Calculated properties

We ran RPBE on SH adsorbed on bare Cu(111) (coverage 1.14 per nm², intact) and found that its d_min(S_ads-Cu_surf) is 2.32 Å.